GFN1-xTB (tight binding) run on TaW3S5Se3 [Pm], neutral S vacancy (site 5 of 5), 24-atom cell (remark: doubtful: the average over energy may be far from the value at the Fermi level itself, and can even change the other way) finished: near-Fermi-level density of states (DOS, window half-width ≈ 0.4 eV) = 0.104 states/eV per atom
optB88-vdW run on Mo₂Si₄TaTi [Pmm2, #25], neutral Mo on the Ti site, supercell of 32 atoms finished: near-Fermi-level density of states (DOS, window half-width ≈ 0.4 eV) = 0.531 states/eV per atom
PBEsol run on AuLaO₃ [P2₁/m, #11], neutral O vacancy (4-fold site), supercell of 30 atoms finished: calculated largest eigenvalue gap in the neighborhood of the Fermi level = 1.559 eV, calculated energy separation between the highest filled and lowest empty states = 1.559 eV
HSE06 run on NaAlI4 [I-4] finished: calculated largest eigenvalue gap in the neighborhood of the Fermi level = 4.809 eV, calculated energy separation between the highest filled and lowest empty states = 4.809 eV